Simulation summary

Calculations on interstitial H at the I2 stacking fault on (0001) in GaN (gallium(III) nitride) (space group P63mc, hexagonal) (charge +1) with r2SCAN (remark: not checked against measurements) yield a minimum segregation energy over sites in the planar fault, for the side of the polar fault on which the defect has the lower energy, negative if bound to the fault of 0.007 eV and a dopant segregation energy at the most favorable site near the fault, taken from the side of the polar fault with the lower dopant energy, negative values meaning segregation is favored of -0.020 eV.
Calculations on Ga on Nb's site at the top of the slip by 1/2[1-11] on (110) in Nb (niobium metal) (space group Im-3m, cubic) with PBEsol on r2SCAN geometries (remark: not checked against measurements) yield an E_seg at the site nearest the fault plane, negative for binding of -0.043 eV.
With PBEsol on r2SCAN geometries, we obtain for Ga on Al's site at the top of the slip by 1/6[11-2] on (111) in Al (space group Fm-3m) (remark: not checked against measurements) an E_seg at the site nearest the fault plane, negative for binding of -0.051 eV.
Calculations on Sc on Si's site at the extrinsic stacking fault on (111) in SiC (silicon carbide) (space group F-43m, cubic) (charge -1) with PBEsol on r2SCAN geometries (remark: not checked against measurements) yield a dopant segregation energy at the site closest to the fault plane, taken from the side of the polar fault with the lower dopant energy, negative values meaning segregation is favored of -0.125 eV.
With r2SCAN+rVV10 on rescaled rev-vdW-DF2 geometries, we obtain for Ru in place of one Sc atom in the top plane of the Sc-terminated ScSi(010) surface (axes c < a < b) (remark: the same calculation in rev-vdW-DF2 missed its lab check on pure metals; reference state: run without spin, though it may be magnetic) an impurity segregation energy, E(this site) − E(same site type 4.8 Å deep) of -0.50 eV.
Calculations on Hg on Cd's site at the intrinsic stacking fault on (111) in CdTe (cadmium telluride) (space group F-43m, cubic) (charge 0) with HSE06 on r2SCAN geometries (remark: not checked against measurements) yield an E_seg at the site nearest the fault plane, negative for binding of 0.006 eV and a minimum segregation energy among sites near the fault, negative if attractive of 0.002 eV.
Calculations on Nb on Sc's site at the coherent twin boundary on (111) in Al3Sc (scandium trialuminide) (space group Pm-3m, cubic) (a mirror twin) with RPBE on rescaled r2SCAN geometries (VASP) (remark: not checked against measurements; the reference site may not be converged) yield an E_seg at the site nearest the fault plane, negative for binding of 0.084 eV and a minimum segregation energy among sites near the fault, negative if attractive of 0.005 eV.
Calculations on the Al vacancy at the antiphase boundary on (112) in RuAl (space group Pm-3m) (with a shift of 1/2[11-1], after sliding sideways from the ideal structure) with r2SCAN (remark: not checked against measurements; this method probably overstates the magnetism) yield an E_seg at the site nearest the fault plane, negative for binding of -1.831 eV.